First-principles data

compound, case, method, remark, result
reaction Zr(cyclo[CCHCHCHCH])(Cp)* → Zr(Cp)* + cyclo[CCHCHCHCH]* on Si-terminated ZrSi2(021) (axes c < a < b), -, r2SCAN+rVV10//rev-vdW-DF2, the same calculation in rev-vdW-DF2 missed its lab check, energy barrier for the surface reaction from the adsorbed initial state 1.96 eV
CHCO* dissociation into CH* and CO* on Rh(100), -, optB88-vdW//rev-vdW-DF2, the same calculation in rev-vdW-DF2 missed its lab check, energy barrier for the surface reaction from the adsorbed initial state 0.36 eV
reaction Ti(CH3)2Cp2* → Ti(CH2)(CH3)Cp2* + H* on Si-terminated C54-TiSi2(111) precovered with 3.9 N(CH3)2 per nm², 1.82 nm² cell, optB88-vdW//rev-vdW-DF2, "the same calculation in rev-vdW-DF2 missed its lab check on clean surfaces' barriers; the barrier may be too high, as the path starts above the reactants' lowest state; the layer rearranges into a higher form than its reference, and a lower one may exist; the search may have missed a lower arrangement of the layer; only an estimate, as no saddle converged", "energy barrier for the surface reaction from the adsorbed initial state 2.19 eV; ETS − E(gas-phase reactant) 1.42 eV; transition-state destabilisation relative to the clean surface, both energies referenced to the gas (positive = less stable) 1.60 eV"
CH2C(CH2)N(ads) → CH2CN(ads) + CH2(ads) on mixed-terminated (Hf/N) HfN(100), -, rev-vdW-DF2, this method missed its lab check, energy barrier for the surface reaction from the adsorbed initial state 1.44 eV
dissociation of adsorbed CH3CH(CH3)OH into adsorbed CH3C(CH3)OH and H on C6H6-precovered Mo(110) (1.7 C6H6 per nm²), 1.75 nm² cell, rev-vdW-DF2, this method missed its lab check on clean surfaces' barriers, energy barrier for the surface reaction from the adsorbed initial state 0.94 eV
reaction Ti(cyclo[CCHCHCHCH])(CH3)2(Cp)* → Ti(CH3)2(Cp)* + cyclo[CCHCHCHCH]* on Si-terminated TiSi(210) (axes b < c < a), -, r2SCAN+rVV10//rev-vdW-DF2, "the same calculation in rev-vdW-DF2 missed its lab check; an adsorbate's ring lies on the surface, and has nearly left its metal", energy barrier for the surface reaction from the adsorbed initial state 1.01 eV
"surface reaction CH2_ads → CH_ads + H_ads on RuAl(110), Al/Ru termination", -, r2SCAN+rVV10//rev-vdW-DF2, the same calculation in rev-vdW-DF2 missed its lab check; the slab's lower magnetic state isn't used, energy barrier for the surface reaction from the adsorbed initial state 0.18 eV
the reaction Co(CH3C(O)CHC(CH2)O)(acac)* → Co(acac)* + CH3C(O)CHC(CH2)O* on Si-terminated CoSi2(111), acac: acetylacetonate, r2SCAN+rVV10//rev-vdW-DF2, "the same calculation in rev-vdW-DF2 missed its lab check; the saddle has no imaginary mode on a rigid slab; the barrier may be too low, as DFT didn't follow the whole path", energy barrier for the surface reaction from the adsorbed initial state 0.16 eV
Ni(CH3C(CH2)CH3)* → Ni* + CH3C(CH2)CH3* on the Al-terminated NiAl(100) surface, -, r2SCAN+rVV10//rev-vdW-DF2, "the same calculation in rev-vdW-DF2 missed its lab check; the barrier may be too low, as DFT didn't follow the whole path", energy barrier for the surface reaction from the adsorbed initial state 0.94 eV
SiH3CH3* → CH3* + SiH3* step on the Ni/Si-terminated NiSi(010) slab (bulk axes ordered b < a < c), -, RPBE//rev-vdW-DF2, -, energy barrier for the surface reaction from the adsorbed initial state 1.10 eV; ETS − E(gas-phase reactant) 0.92 eV
reaction Ti(N(CH3)2)3Cp(NH)* → Ti(HN(CH3)2)(N(CH3)2)2CpN* on N/Ti-terminated TiN(100), -, r2SCAN+rVV10//rev-vdW-DF2, "the same calculation in rev-vdW-DF2 missed its lab check; only an estimate, as no saddle converged; further bonds break past the saddle", energy barrier for the surface reaction from the adsorbed initial state 1.15 eV
CH3CH* → CH3C* + H* on Al/Cu-terminated θ-CuAl2(101), -, r2SCAN+rVV10//rev-vdW-DF2, the same calculation in rev-vdW-DF2 missed its lab check, energy barrier for the surface reaction from the adsorbed initial state 1.09 eV